Computed values

- clean Co(0001) surface, surface Co atom (bonded to 9 Co, and to P of the adsorbate; level with the adsorbate-free surface's top heavy atom; one of 3 alike) beside reacted PCl3 (split into P (on Co) and 3 × Cl (on Co)), adsorbed at a surface density of 1.19 × 10¹⁴ per cm²: r²SCAN+rVV10 (remark: other products may be lower) length of the shortest cobalt–cobalt bond 2.38 Å, length of the longest cobalt–cobalt bond 2.59 Å, length of the Co-P bond to the adsorbed species 2.17 Å